Calculated properties

When the reaction O-Ru(EtCp)* + O3 → O-Ru(EtCpO3)* (oxidant's insertion; following O-H* + Ru(EtCp)(dmpd) → O-Ru(EtCp)* + Hdmpd; the grafted Ru is bonded to one O and one OH of the surface; dmpd = 2,4-dimethylpentadienyl) on α-cristobalite SiO2(101) terminated by 4.9 non-geminal single silanol groups per nm² (1.63 nm² cell) is calculated with r²SCAN+rVV10 (remark: its electronic state is in doubt; the surface has already gained unpaired spins), the zero-point vibrational contribution to the activation energy out of the adsorbed precursor state is -0.03 eV and the ZPE correction to the adsorption energy of the unreacted adsorbed state is 0.06 eV.
We ran HSE06 on r²SCAN geometries on an O atom (bonded to 4 In; 3.58 Å from the defect) at interstitial H (charge -1; as a hydroxyl; nearest metals In at 2.7 Å, In at 2.9 Å, In at 2.9 Å, In at 3.0 Å and In at 3.2 Å) in amorphous form of In2O3 (remark: such values missed their lab check; a learned potential made the glass; the structure isn't a minimum in HSE06; it may ionize in a larger cell; metals trap two of the electrons, and in HSE06 such forms are almost never as stable as charge +1; includes a lasting rearrangement of the glass) and found that its ¹⁷O NMR quadrupolar coupling parameter C_Q is 2.99 MHz.
We ran r²SCAN ΔSCF on the C_{Si}-P_{Si} associate in beta-silicon nitride (space group No. 176) (charge -3, atom: N with 1 P at 1.53 Å and 1 Si at 1.64 Å, 1.5 Å from the defect) (remark: such values missed their lab check) and found that its N 1s XPS chemical shift vs. the equivalent site in the defect-free crystal is -3.03 eV, its N 1s XPS chemical shift vs. the mean of all nitrogen sites in the defect-free crystal is -2.93 eV, its N 1s initial-state CLS vs. the equivalent site in defect-free bulk is -2.91 eV and its screening contribution to the N 1s binding-energy shift with respect to the corresponding site in the pristine crystal is -0.12 eV.
We ran PBE0-D3(BJ)//ωB97X-D3(BJ) on the gas-phase dissociative ionization e⁻ + S(OH)(OiPr) → S(OH)⁺ + OiPr + 2 e⁻ (remark: not checked against measurements) and found that its thermochemical onset at 0 K is 12.05 eV.